Computed values

HSE06 run on regular Si-Si bond with added 2 F near the interface of Si4O5N2 on Si(001), 1.0 Å into the Si from interface 1 (remark: one site in one model; not checked against measurements) finished: binding energy (positive if bound) relative to 2 separate atoms of interstitial F 5.3 Å into the Si (Fermi level at the VBM of Si) = 2.32 eV, binding energy (positive if bound) relative to 2 separate atoms of interstitial F 5.3 Å into the Si (Fermi level at mid-gap of Si) = 3.44 eV, binding energy (positive if bound) relative to 2 separate atoms of interstitial F 5.3 Å into the Si (Fermi level at the CBM of Si) = 3.73 eV